We ran SevenNet-0 (machine-learned potential) on a (010)-oriented surface of monoclinic Li2PbGeS3Se in Cm (d_slab = 13.8 Å) and found that its surface energy γ is 0.25 J/m^2.

When a sheet of MnAs2F12 in P-1 (1 layer) is calculated with rVV10, the net magnetization is 0.33 μ_B/atom.

We ran r²SCAN on a (010)-oriented surface of orthorhombic Mg2Au3Ag3 in Immm (d_slab = 9.6 Å) and found that its mean nearest-neighbour (NN) spacing is 2.759 Å, its slab thickness d between the centres of the outermost atoms is 7.804 Å and its shortest interatomic distance d_min is 2.642 Å.

When a neutral Al-on-Ni antisite in NiGa2Al in P21/m (24-atom cell) is calculated with HSE, the density of states N(E) averaged over approximately E_F ± 0.4 eV is 0.256 states/eV per atom.